Simulation summary

water-induced Ga–As bond scission in aqueous Ga(OH)$_{2}$(H$_{2}$O)-AsH$_{2}$ (a molecular model of GaAs) (1 further explicit water, in pure water, hydrolysis) was studied in LC-ωPBE-D3(BJ)/SMD//B3LYP-D4 (remark: this method missed its lab check; the change with temperature is unreliable; the metal has fewer neighbors than in many solids, so may react far more easily than its film; the metal may hold too few waters; ωB97M-V's barriers on metals are below measured ones), where its lg(k/s⁻¹) per bond from Eyring theory in pure H2O at 80 °C equals 1.5 and its lg(k/s⁻¹) per bond from Eyring theory in pure H2O at 160 °C equals 2.2.
Within r2SCAN+rVV10//rev-vdW-DF2, CHC(ads) on RuSi(110) (CsCl structure type), mixed Ru–Si termination (surface cell area 0.97 nm²) (remark: not checked against measurements; the surface itself rearranges) is found to have a ΔE$_{f}$ per adsorbate at 11.3 nm^-2 vs. CH$_{4}$(g) and H$_{2}$(g), mean of 4.62 eV.
Within LAK on r2SCAN geometries, a Ga atom (bonded to 4 O; 3.55 Å from the defect) at an O vacancy holding one H (charge +1; as H on metal; the missing O was bonded to 2 In and 2 Zn; nearest metals In at 2.0 Å, Zn at 2.2 Å, Zn at 2.2 Å, In at 2.6 Å and Zn at 3.2 Å) in amorphous InGaZnO$_{4}$ (a-InGaZnO$_{4}$) (remark: such values missed their lab check; a learned potential made the glass) is found to have a nuclear quadrupole coupling constant C_Q of ⁷¹Ga of 8.1 MHz.
the reaction SiH3N(CH3)2* → N(CH3)2* + SiH3* on Ni-terminated δ-Ni2Si(100) (axes b < a < c) was studied in r2SCAN+rVV10//rev-vdW-DF2 (remark: not checked against measurements), where its Δ$_{r}$E for separately adsorbed species equals -0.41 eV.
Within harmonic transition-state theory on r2SCAN+rVV10//rev-vdW-DF2, CH$_{3}$CH(CH)CH$_{3}$* → CH$_{3}$CH(C)CH$_{3}$* + H* on Al/Ni-terminated NiAl(110) (remark: the same calculation in rev-vdW-DF2 missed its lab check on barriers) is found to have a log₁₀ of the forward rate constant k$_{f}$ (s⁻¹) at 200 °C of 10.9, a log₁₀ of the forward rate constant k$_{f}$ (s⁻¹) at 300 °C of 11.4, a log₁₀ of the forward rate constant k$_{f}$ (s⁻¹) at 400 °C of 11.7 and a lg(k$_{rev}$/s⁻¹) at 300 °C, site-normalised, unit coverages of 7.0.
An ordered monolayer of the thiol C10H5F17S (R-SH → RS* + H*, R = 1H,1H,2H,2H-perfluorodecyl, H* on a surface anion) on clean (111) facet of Cu$_{2}$O (surface density 1.61 molecules per nm², 1 in each cell) was studied in rev-vdW-DF2 (remark: this kind of calculation missed its lab check; a non-stoichiometric surface may be more stable; includes a rearrangement of the surface), where its molecular layer thickness, taken as the vertical distance from the uncoated surface's top atom to the layer's top atom, H not counted equals 7.3 Å.
Within PBEsol, C at a Si site of the [001] Σ5 (310) symmetric tilt grain boundary in C1 (CaF2-type) NiSi$_{2}$ (A = 0.92 nm² per solute) (remark: not checked against measurements; the fracture surfaces are metastable; a lower, rearranged form isn't counted; the cut leaves faces that lie above the crystal's plain ones) is found to have a change in Griffith work of interfacial separation per solute atom (Rice-Wang, negative if embrittling), solute at the energetically preferred site on either fracture surface of -0.26 eV.
Within r2SCAN+rVV10, a 5-layer stack of WS2 in AbA BcB CbC AcA CaC stacking (site order: bottom to top, uppercase = anion) (remark: not checked against measurements) is found to have a V_5 − V_4 (mean electrostatic potential at each layer's atoms, layers numbered from the bottom) of -7.2 mV and an interlayer electron transfer from layer 4 up to layer 5 of 0.11 ×10¹² cm⁻².
Within transition-state theory on optB88-vdW//r2SCAN+rVV10, (dimethylamino)dimethyl(octyl)silane adsorbed on SiOCH, modeled as methylated amorphous SiO$_{2}$ with 2.8 Si-CH$_{3}$ and 1.4 OH per nm² (surface cell area 2.90 nm², p = 10 Pa) (remark: not checked against measurements; one patch of a glass that a learned potential made; the slab may have a lower form) is found to have a log10(θ) at adsorption-desorption equilibrium for the intact molecule, 250 °C, reactions ignored of -4.1.
Sb on Si's site at the Frank partial of interstitial type in Si (Fd-3m) (Burgers vector 1/3⟨111⟩, line along ⟨110⟩, fault plane (111), core structure: 5/7 ring, with every atom fourfold, one defect per 15.4 Å of line) was studied in HSE06 on r2SCAN geometries (remark: the same calculation in r2SCAN missed its lab check), where its E$_{b}$ to the dislocation (q = +1, E$_{b}$ > 0 attractive) equals 0.46 eV.
Within ωB97X-D3(BJ), gaseous SiF(CH3)2(N(CH3)2) is found to have a μ of 1.78 D.
antipolar orthorhombic (Pbca) ZrO2 with Al on 12.5% of the cation sites and compensating vacancies on 3.12% of the O sites (stress-free, one quasi-random Zr28Al4O62 cell) was studied in r2SCAN+rVV10, where its effective coordination number around Al equals 5.1, its average length of bonds to Al equals 1.911 Å, its effective coordination number around Zr equals 6.6, its average length of bonds to Zr equals 2.140 Å, its effective coordination number around O equals 3.2 and its average length of bonds to O equals 2.103 Å.